We ran RPBE//rev-vdW-DF2 on the formation of HCOO* and H* from HCOOH* on the Rh(211) slab with Cp preadsorbed at a surface density of 1.7 nm⁻² (slab area 1.78 × 10⁻¹⁴ cm² per cell) (remark: the search may have missed a lower arrangement of the layer) and found that its forward activation barrier from the adsorbed reactant is 0.34 eV and its reverse activation energy relative to the separately adsorbed products is 1.34 eV.

We ran ωB97M(2) with measured sublimation enthalpies and rev-vdW-DF2's formation energy of the solid on the reaction 5 TiCpCl3(g) + 27/2 Si2Cl6(g) + 5/2 H2(g) → Ti5Si3(s) + 24 SiCl4(g) + 5 CpH(g) (remark: the same calculation in ωB97M-V missed its lab check) and found that its ΔH(298 K) of reaction is 2.10 eV.

We ran ωB97M-V//ωB97X-D3(BJ) on the gas-phase Rh(hfac)(CO) + Si2H6 oxidative addition yielding Rh(SiH3)2(hfac)(CO) (hfac: hexafluoroacetylacetonate) (remark: this method missed its lab check on transition metals' reaction enthalpies; the bond is only partly broken in the product) and found that its H(products) − H(reactants) at 298 K is -202.3 kJ mol⁻¹, its free enthalpy of reaction Δ_rG at 100 °C and 1 bar is -137.4 kJ mol⁻¹, its free enthalpy of reaction Δ_rG at 200 °C and 1 bar is -119.3 kJ mol⁻¹, its free enthalpy of reaction Δ_rG at 300 °C and 1 bar is -101.3 kJ mol⁻¹ and its free enthalpy of reaction Δ_rG at 400 °C and 1 bar is -83.4 kJ mol⁻¹.

We ran DFT-r2SCAN on V_O defect in amorphous In-W oxide, In/W = 5/1 (site-averaged) (remark: a learned potential made the glass; not checked against measurements) and found that its minimum one-hop energy barrier for vacancy migration, charge +2 is 0.63 eV.

We ran PBEsol on r²SCAN geometries on vacancy-mediated Y diffusion in zirconium disilicide [Cmcm, #63] (substitutional on the Zr site, bound to V_Zr, lattice parameters c < a < b) (remark: not checked against measurements) and found that its vacancy–solute binding energy, positive for attraction is -0.01 eV.

We ran DFT-r2SCAN on the vacancy-B pair (V_Ge–B_Ge) in zinc blende Si0.5Ge0.5 (alloy with ordered site occupancy, spin-only moment 1 μ_B at charge state 0, 0 μ_B at charge state -1) (remark: the same atoms are lower as another defect; the spin is unsure; this method missed its lab check) and found that its charge-state transition level (0/-) referenced to the VBM is 0.23 eV and its charge-state transition level (0/-) under the CBM is 0.55 eV.

When the reaction Ga(CH3)2* + H* → GaCH3* + CH4(g) (elimination from an adsorbed fragment; the group's CH3 leaves with the other site's H) at two bonded surface atoms (Al-H and N-Ga(CH3)2) on otherwise unpassivated AlN(10-10) surface (slab model with a 1.23 nm² lateral cell) is calculated with HSE06-D3(BJ)//r²SCAN+rVV10 (remark: not checked against measurements; the surface rearranged as it relaxed), the ΔE to the non-interacting products (reaction energy) is 0.97 eV, the energy change of reaction up to the adsorbed products is 0.54 eV and the E_des of the gaseous product is 0.43 eV.

We ran B2GP-PLYP-D3(BJ)//ωB97X-D3(BJ) on gaseous VH(OEt)3 (name: triethoxohydridovanadium) (remark: not checked against measurements) and found that its VIE is 6.86 eV, its adiabatic ionization energy (AIE) including structural rearrangement of the cation is 6.20 eV, its electron affinity (vertical) is 0.24 eV, its adiabatic electron affinity is 1.26 eV and its E(neutral) − E(anion) at the anion's equilibrium geometry is 2.06 eV.

When InMe3 adsorbed on hydroxylated monoclinic ZrO2(-111), with 2.3 terminal OH, 2.3 bridging OH and 2.3 H2O per nm² (non-dissociative adsorption, θ = 0.75 nm⁻²) is calculated with r²SCAN+rVV10 (remark: not checked against measurements; a bond of the surface opens), the adsorption energy, negative when adsorption is favourable is -1.13 eV.

We ran HSE06 on r²SCAN geometries on an O atom (bonded to 1 In, 1 Ga and 1 Zn; 4.00 Å from the defect) at interstitial H (charge -1; as H on metal; nearest metals Ga at 1.6 Å, Ga at 1.8 Å, Ga at 2.8 Å, In at 3.0 Å and Ga at 3.2 Å) in amorphous mixed oxide of indium, gallium and zinc in the atomic proportions 1:2:1 (remark: such values missed their lab check; a learned potential made the glass; usually not the lowest form at this charge) and found that its C_Q(¹⁷O) is 5.57 MHz.

When Cr at the Σ5 (210)[001] symmetric tilt grain boundary in bcc Mo (one solute atom per 0.89 nm²) is calculated with DFT-r2SCAN (remark: this method missed its lab check), the segregation energy at the preferred site with respect to the substitutional position in bulk Mo (negative = exothermic) is -0.48 eV.

We ran DFT-HSE06 on near-interface Ga vacancy in a pseudomorphic Al0.5Ga0.5N/GaN(0001) heterostructure (1.6 Å into the GaN from interface 2, the N face, (000-1), of GaN against Al0.5Ga0.5N, at a site bonded to 4 N, Fermi level at the VBM of GaN, against α-Ga) (remark: one site in one model; a broken-symmetry spin state; a hybrid's energy for a metal is a doubtful reference; not checked against measurements) and found that its formation energy, charge state +1 is 7.20 eV.

When the elementary step SiH2Cl2* → SiHCl2* + H* on the Si-precovered (15.8 per nm²) Si-terminated PtSi(011) surface, axes b < a < c (slab area 1.58 × 10⁻¹⁴ cm² per cell) is calculated with optB88-vdW//rev-vdW-DF2 (remark: the same calculation in rev-vdW-DF2 missed its lab check on clean surfaces' barriers; the search may have missed a lower arrangement of the layer; it binds differently on the clean surface), the ΔE_TS relative to the clean surface (gas-phase reference for both) is 0.23 eV.

We ran HSE06 at r²SCAN's lattice on the vacancy-Al pair (V_C–Al_Si) in 4H-silicon carbide [P63mc, #186] (4H polytype, charge -2, Cs symmetry, local vibrational mode: the 2nd highest of 3, mostly of atoms other than the defect's Al, in a phonon gap) (remark: its lab check passed, but had no case like this) and found that its harmonic vibrational wavenumber is 676 cm⁻¹.

When the gas-phase abstraction Cu(P(CH3)3)Cp + Cl → Cu(P(CH2)(CH3)2)Cp + HCl is calculated with PBE0-D3(BJ)//ωB97X-D3(BJ) (remark: the same calculation in ωB97M-V missed its lab check on activation energies; the saddle lies below the separated products), the enthalpy of activation at 298 K (doublet pathway, from separated reactants) is -60.0 kJ mol⁻¹.

When the band of the wag of H bonded to Hf and Si (mixed with the bend of OH bonded to two Hf; the lower in wavenumber of 2 such; one mode per cell) at the reacting site after the step O-H* + SiH3(NSi2H6) → O-SiH3* + disilazane on hydroxylated monoclinic HfO2(-111), with 2.3 terminal OH and 2.3 bridging OH per nm² (1.3 nm² cell) is calculated with r²SCAN+rVV10 (remark: not checked against measurements; the product may have lower forms), the infrared intensity per cell for polarization perpendicular to the surface is 12 km/mol.

We ran DFT-r2SCAN on an O atom (bonded to 1 In and 3 Zn; 3.19 Å from the defect) at an O vacancy holding two H (charge +2; as one H on metal and a hydroxyl; the missing O was bonded to 2 In and 2 Zn; nearest metals Zn at 1.9 Å, In at 2.4 Å, Zn at 2.7 Å, In at 2.7 Å and Zn at 3.1 Å) in indium zinc oxide (amorphous, 1 In per 2 Zn) (remark: such values missed their lab check; a learned potential made the glass) and found that its C_Q(¹⁷O) is -2.94 MHz and its quadrupolar asymmetry parameter η_Q is 0.79.

We ran r²SCAN+rVV10 + harmonic transition-state theory on rescaled rev-vdW-DF2 geometries and vibrations on outward N diffusion at TiSi(210) (Si/Ti termination) (axes b < c < a, the most weakly bound atom of an adsorbed layer of 5.1 N atoms/nm² (5 per cell), with the others left on the surface, from its most stable site up to 2.15 Å deep to that on the surface) (remark: not checked against measurements) and found that its log₁₀ rate constant (s⁻¹) at 200 °C is 3.8, its log₁₀ rate constant (s⁻¹) at 300 °C is 5.4 and its log₁₀ rate constant (s⁻¹) at 400 °C is 6.5.

We ran rev-vdW-DF2 on SiH3SiH2 on Me-amd-precovered Ru(0001) (3.1 Me-amd/nm²) (1.59 nm² cell, Me-amd: N,N'-dimethylacetamidinate) (remark: an adsorbate has partly split) and found that its q_ads (Bader) is 0.59 e, its adsorbate-induced work function change is 0.08 eV and its highest harmonic vibrational frequency of the adsorbate is 2041 cm⁻¹.

When an O atom (bonded to 2 In, 1 Ga and 1 Zn; to 3 In and 1 Ga without the defect; 2.03 Å from the defect) at an O vacancy holding two H (charge 0; as two H on metals; the missing O was bonded to 2 Ga and 1 Zn; nearest metals Ga at 1.6 Å, Ga at 2.1 Å, Zn at 2.1 Å, Ga at 3.2 Å and In at 3.5 Å) in amorphous mixed oxide of indium, gallium and zinc in the atomic proportions 10:1:1 is calculated with HSE06 on r²SCAN geometries (remark: such values missed their lab check; a learned potential made the glass; includes a lasting rearrangement of the glass), the C_Q(¹⁷O) is -2.52 MHz.

We ran binary-encounter-Bethe (BEB) theory on G0W0 levels//ωB97X-D3(BJ) on gaseous YH (name: yttrium monohydride) (remark: not checked against measurements) and found that its σ_ion (total, electron impact, 8 eV) is 1.35 Å², its σ_ion (total, electron impact, 10 eV) is 2.62 Å², its σ_ion (total, electron impact, 12 eV) is 3.93 Å², its σ_ion (total, electron impact, 15 eV) is 5.37 Å², its σ_ion (total, electron impact, 20 eV) is 6.75 Å² and its σ_ion (total, electron impact, 30 eV) is 7.68 Å².

We ran DFT-PBEsol on P at the fcc Cu Σ13 (510)[001] symmetric tilt boundary (solute concentration at the boundary of 1 atom/0.98 nm²) (remark: the same calculation in r2SCAN missed its lab check) and found that its segregation energy at the preferred site with respect to the substitutional position in bulk Cu (negative = exothermic) is -0.74 eV.

We ran PBEsol on r²SCAN+rVV10 geometries on a (001)-oriented polar orthorhombic Hf0.5Zr0.5O2 film (space group Pca2_1) between two short-circuited CoSi2(110) electrodes (monodomain ordered-alloy film 8 cation layers thick, fluorite-type CoSi2 strained into registry with it, atomically sharp interfaces, cubic fluorite taken as zero polarization) (remark: the same calculation in HSE06 missed its lab check) and found that its n-type SBH (polarization into the interface) is 1.71 eV.

We ran RPBE on rescaled r²SCAN geometries on a free-standing 0.4 nm thick (11-20) film of Ni2Al3 [P-3m1] (2 atomic layers) (remark: this method missed its lab check on elements' work functions) and found that its electron work function is 4.48 eV.

When the gas-phase ligand exchange RuOF4 + SiH2I2 → RuOF3I + SiH2FI is calculated with r²SCAN-D4//ωB97X-D3(BJ) (remark: not checked against measurements), the enthalpy barrier at 298 K with respect to the free reactants on the singlet potential energy surface is 14.3 kJ mol⁻¹.

When a surface Zn atom (bonded to 3 O, and to O of the adsorbate; 1.4 Å below the adsorbate-free surface's top heavy atom) beside intact adsorbed iPrOH on hydroxylated wurtzite ZnO(0001) with a bridging OH density of 5.6 × 10¹⁴ cm⁻² (surface coverage 0.92 nm⁻²) is calculated with r²SCAN ΔSCF on r²SCAN+rVV10 geometries (remark: the slab has an unscreened polarization field; the slab's own field lowers the top's lines by roughly 0.2 eV against the substrate's; its calibration, in a metal, may not carry over; at best metastable, as a reacted form is lower; a bond of the surface opens), the Zn 2p3/2 core-level binding energy (CLBE, from the surface's pre-adsorption vacuum level, aligned to one measured peak) is 1024.20 eV.

When the etch step (*CH2)(*O)2SiF + CH3F(g) → (*CH2)(*O)SiF2 + *OCH3 (CH3F breaking the Si-O back bond; CH2 in place of one of the site's O neighbours) on α-cristobalite SiO2(101) with 4.9 single silanols per nm² (1.63 nm² cell) is calculated with transition-state theory on HSE06-D3(BJ)//r²SCAN+rVV10 (remark: r2SCAN+rVV10 missed its lab check on barriers; a lower path may exist), the log₁₀ of the barrier-crossing rate (s⁻¹ per free site) from the gas phase at 25 °C and 1 Torr is -53.3, the log₁₀ of the barrier-crossing rate (s⁻¹ per free site) from the gas phase at 250 °C and 1 Torr is -29.9, the log₁₀ of the barrier-crossing rate (s⁻¹ per free site) from the gas phase at 600 °C and 1 Torr is -17.1, the common logarithm of the rate coefficient in s⁻¹ for crossing the barrier from the adsorbed state at 25 °C is -49.2, the common logarithm of the rate coefficient in s⁻¹ for crossing the barrier from the adsorbed state at 250 °C is -23.4 and the common logarithm of the rate coefficient in s⁻¹ for crossing the barrier from the adsorbed state at 600 °C is -9.6.

When Ni substituting for Ir at the Σ3 (112)[1-10] symmetric tilt grain boundary in IrAl with the CsCl structure (solute concentration at the boundary of 1 atom/0.88 nm²) is calculated with DFT-r2SCAN (remark: not checked against measurements), the Δ(2γ_int) per solute atom in the Rice-Wang model, solute at its most stable site on either fracture surface (negative = embrittling) is -0.22 eV, the ΔW_sep (solute at its lowest-energy fracture-surface site) is -0.04 J/m^2 and the ΔE_seg,surf vs substitutional site in bulk IrAl, most stable site on either fracture surface, negative if bound is -0.54 eV.

We ran ωB97M-V/SMD//B3LYP-D4 on the aqueous cleavage of the Si-Si bond of SiH(OH)-Si on an edge of a ten-atom cage cut from silicon and capped with H, as on a (100) face (a cluster model of silicon) by HF with H3O⁺ (3 further explicit waters, etchant at 1 mol/L, its parts already together, associative path) (remark: this method missed its lab check) and found that its free energy of the pre-reaction complex with respect to the isolated reactants at 25 °C is 19.2 kJ mol⁻¹, its first transition-state free energy with respect to infinitely separated reactants (silicon–fluorine bond formation and hydrogen transfer, 25 °C) is 71.3 kJ mol⁻¹, its ΔG_IM relative to the sum of the isolated reactants (adduct intermediate, T = 25 °C) is 66.2 kJ mol⁻¹, its Gibbs energy at 25 °C of the second activated complex (Si–Si bond scission and 2 hydrogen transfers) taking the separated reactants as zero is 94.4 kJ mol⁻¹ and its product-complex free energy at 25 °C, referenced to the free reactants is -76.1 kJ mol⁻¹.

We ran DFT-HSE06 on the F-Al pair (F_O–Al_Si) in hafnon (hafnium silicate) (charge state +1, total spin 1/2, approximate point group C1) and found that its total aluminum spin population is 0.00 electrons, its total fluorine spin population is 0.00 electrons, its total hafnium spin population is -0.02 electrons, its total oxygen spin population is 1.02 electrons and its total silicon spin population is 0.00 electrons.

When I trapped at a vacancy of N in HfN [Fm-3m] is calculated with RPBE on rescaled r²SCAN geometries (remark: not checked against measurements; the lowest interstitial has a host atom off its site, which may take a high barrier to reach; the small cell strains the interstitial, raising its energy; the small cell strains the trapped impurity, raising its energy), the log₁₀(N_vac/N_host) for a trapped I fraction of 0.5 at T = 100 °C is -70.1, the log₁₀(N_vac/N_host) for a trapped I fraction of 0.5 at T = 400 °C is -38.4 and the log₁₀(N_vac/N_host) for a trapped I fraction of 0.5 at T = 800 °C is -23.7.

When the La-C pair (La_Al–C_Al) in α-alumina (charge 0, spin 1/2, about C1 symmetry, nucleus: O with 1 C at 1.42 Å and 3 Al at 1.90 to 2.11 Å, 1.42 Å from the atom with the most spin) is calculated with r²SCAN on HSE06 geometries, the ¹⁷O quadrupole coupling constant is -7.55 MHz and the spin density integrated over the atom's Voronoi cell is 0.053 electrons.